Simulation summary

rock-salt TiN (Fm-3m) / GGA-PBE / K0: 273 GPa; vs measured: bulk modulus = 318 GPa (rock-salt)
hexagonal Pd-Sn compound Pd3Sn (P-6m2) / GGA-PBE (remark: doubtful) / D(E) averaged from about 0.2 eV below to about 0.2 eV above EF: 0.685 states/eV per atom
GaScO3 (R3c) / mBJ (remark: doubtful) / hole eff. mass (directional harmonic avg.): 2.371 mₑ
rhombohedral HfNbCN (R3m) / r2SCAN+D3(BJ) / volume per atom: 11.4 Å³ per atom